First-principles data

According to r2SCAN+rVV10 with HSE06 band edges, an AlGaN₂(100) [Pmc2₁] [wurtzite (11-20)]/Ca₃Ti₂O₇(110) [Cmc2₁] stack has a barrier height for holes going from AlGaN₂ to Ca₃Ti₂O₇ of 1.16 eV and a barrier height for electrons going from Ca₃Ti₂O₇ to AlGaN₂ of 1.52 eV. At the r2SCAN+rVV10 with HSE06 band edges level, the HfMo₂(100) [Fd3̄m]/Na₃PaF₈(001) [I4/mmm] contact (remark: this method failed a lab check: a barrier's change between two metals on one substrate) shows an n-type Schottky barrier of 0.20 eV and a p-type Schottky barrier of 6.11 eV. At the r2SCAN+rVV10 level, Si(111) [Fd3̄m] with a PdGe(111) [Pnma] overlayer shows a shortest interfacial contact distance of 2.29 Å. At the r2SCAN+rVV10 level, SrS₂(100) [I4/mcm] with a Tm₂O₂S(0001) [P3̄m1] overlayer shows a work of separation W_sep of 0.62 J/m2, a shortest interfacial contact distance of 2.50 Å and a dipole-induced potential shift at the interface of -0.34 eV. At the r2SCAN with HSE06 band edges level, a PtSi/Si(001) stack, with interfacial Ag (remark: this method failed its lab check) shows an n-type Schottky barrier of 0.69 eV and a p-type Schottky barrier of 0.42 eV. According to r2SCAN+rVV10 with HSE06 band edges, a CuInTe₂(110) [I4̄2d]/InAs(110) [F4̄3m] stack (remark: this method missed its lab check) has a barrier height for electrons going from InAs to CuInTe₂ of 0.72 eV. According to r2SCAN+rVV10 with HSE06 band edges, the PdAs₂(111) [Pa3̄]/SrZn₂As₂(0001) [P3̄m1] contact (remark: this method failed a lab check: a barrier's change between two metals on one substrate) has an n-type Schottky barrier of 0.61 eV and a p-type Schottky barrier of 0.48 eV. At the r2SCAN+rVV10 level, Sr(001) on a Ti-terminated 211 MAX-structured Ti₂AlC(0001) substrate shows a work of separation W_sep of 1.68 J/m2, a work of adhesion (lesser of the work of separation and twice the metal surface energy) of 0.84 J/m2, a Young–Dupré contact angle of 0 deg and an interfacial distance of 3.00 Å. According to r2SCAN, a W/diamond(111) stack has a γ_int of 3.85 J/m2. According to r2SCAN+rVV10, In(101) on Nb2O5(100) (B-type pentoxide structure) has an interfacial distance of 2.33 Å. According to r2SCAN, ScAl3 on diamond(001) has a γ_int of 3.39 J/m2. At the r2SCAN+rVV10 level, MoSe₂(0001) [P6₃/mmc] with a ScAlN₂(100) [Pmc2₁] [wurtzite (11-20)] overlayer shows a work of separation W_sep of 0.55 J/m2, a shortest interfacial contact distance of 3.02 Å and a dipole-induced potential shift at the interface of -0.83 eV. At the r2SCAN+rVV10 level, P63/mmc ScAl3C3(0001) on C2/c SnNb2O6(100) shows a work of separation W_sep of 2.64 J/m2, a shortest interfacial contact distance of 1.99 Å and a dipole-induced potential shift at the interface of -1.67 eV. According to r2SCAN+rVV10, TiAl(101) on a FeB-structured HfSi(111) substrate (remark: this method failed its lab check) has a work of separation W_sep of 3.04 J/m2, a work of adhesion (lesser of the work of separation and twice the metal surface energy) of 3.04 J/m2 and a Young–Dupré contact angle of 61 deg. At the a dielectric-dependent hybrid + SOC level, the KTaₓNb₁₋ₓO₃ (x = 0.25)–PbSnO₃ heterointerface on PbSnO₃(001) shows a barrier height for holes going from KTa₀.₂₅Nb₀.₇₅O₃ to PbSnO₃ of -0.330 eV, a computed energy gap of KTa₀.₂₅Nb₀.₇₅O₃ of 2.870 eV and a computed energy gap of PbSnO₃ of 3.003 eV. At the r2SCAN with HSE06 band edges level, a Pd₂B/AlGaN₂(101̄0) stack (remark: this method failed its lab check) shows an n-type Schottky barrier of 1.52 eV and a p-type Schottky barrier of 2.67 eV.